DFT results

compound & symmetry & system & method & remark & result \\
\hline
tetragonal Sr₂AsBr & No. 141 & - & SOGGA & doubtful & static εr 13.5 \\
B20 NiSi & - & substitutional cobalt on the nickel site (CoNi), 25% Co doping & DFT-LDA & - & electronic density of states near the Fermi level (within about 0.4 eV) 0.303 states/eV per atom \\
monoclinic Ti₇CuAl₆ & No. 10 & neutral interstitial oxygen atom (Oᵢ), calculated in a cell of 28 atoms & r2SCAN meta-GGA & - & displacement d_max of the most displaced host atom 0.249 Å \\
Li2MgTiO4 & I-4m2 & (100) surface, 6.0 Å film & r2SCAN+D3(BJ)-ATM & - & calculated Eg (direct) 2.317 eV \\
orthorhombic ordered YAs₀.₇₅Sb₀.₂₅ & No. 65 & substitutional germanium on the antimony site (GeSb), on 1 of 4 sublattice sites & PET-MAD-S 1.6 (machine-learned potential) & - & energy of substitution 1.07 eV \\
tetragonal Pd₄Cu₅ & No. 139 & (110) surface, 11.3 Å thin film & r2SCAN meta-GGA & - & surface energy σ 1.71 J m⁻² \\
triclinic Ir₂Co₂PtAl₅ & No. 2 & substitutional silicon on the aluminum site (SiAl) (next to 6 Al, 3 Co, 4 Ir and 1 Pt), on 1 of 15 sublattice sites & r2SCAN+SOC & - & electronic density of states near the Fermi level (within about 0.4 eV) 0.325 states/eV per atom \\
MnFeAs & F-43m & Mg substituting for Mn, 1 in 8 & vdW-DF2 & doubtful & electronic density of states near the Fermi level (within about 0.4 eV) 0.783 states/eV per atom; DOS spin polarization near EF 75.18 %; total magnetic moment per cell 11 μB; largest atomic spin magnetic moment 2.643 μB \\
ScZr2Zn3 & P4/mmm & (101) surface, 12.4 Å film & vdW-DF & doubtful: it includes the strain energy of another functional's geometry & surface energy σ 1.78 J m⁻² \\
cubic ScCoNiGa & No. 216 & substitutional manganese on the scandium site (MnSc), on 1 of 8 sublattice sites & HSE06 hybrid DFT & - & electronic density of states near the Fermi level (within about 0.4 eV) 0.305 states/eV per atom; DOS spin polarization near EF 24.27 %; total magnetic moment per cell 13.28 μB; largest atomic spin magnetic moment 3.979 μB \\
monoclinic PtNiZn₃ & No. 15 & - & MACE-MPA-0 (machine-learned potential) & - & lowest zone-center optical phonon frequency (negative if imaginary) 59.53 cm^-1 \\
orthorhombic YLuS₃ & No. 63 & (110) surface, 14.3 Å thin film & DFT (PBEsol) & - & surface energy σ 1.08 J m⁻² \\